Computed values

a-InGaZnO$_{4}$ (cooling rate 3 K/ps), Ga atom (bonded to 5 O; 3.47 Å from the defect) at an O vacancy holding two H (charge +2; as one H on metal and a hydroxyl; the missing O was bonded to 2 In, 1 Ga and 1 Zn; nearest metals Ga at 1.9 Å, Zn at 2.1 Å, In at 2.3 Å, In at 2.5 Å and Zn at 3.3 Å)
functional: r2SCAN meta-GGA
remark: such values missed their lab check; a learned potential made the glass
quadrupole coupling C_Q of ⁷¹Ga: 12.9 MHz
field-gradient asymmetry η: 0.41

wurtzite GaN with Er on 50% of the cation sites, stress-free, one quasi-random Ga24Er24N48 cell
functional: r2SCAN+rVV10
mean Born effective charge of Ga (perpendicular to c): 2.76 e
mean Born effective charge of Ga (along c): 2.81 e
mean Born effective charge of Er (perpendicular to c): 2.99 e
mean Born effective charge of Er (along c): 3.38 e
mean Born effective charge of N (perpendicular to c): -2.88 e
mean Born effective charge of N (along c): -3.09 e

RhFCl + Cl⁺ + 2e⁻ channel in the electron ionization of gas-phase RhFCl$_{2}$
functional: PBE0-D3(BJ)//ωB97X-D3(BJ)
remark: not checked against measurements
thermochemical threshold energy at 0 K: 15.09 eV

polar Pca2₁ phase of ZrO$_{2}$ with 6.25 cat.% Si, (001) film, equibiaxial strain -1%, one SQS realization, cell contents Zr$_{30}$Si$_{2}$O$_{64}$
functional: r2SCAN+rVV10
remark: not checked against measurements
lattice constant a: 5.253 Å
lattice constant b: 4.998 Å
lattice constant c: 5.093 Å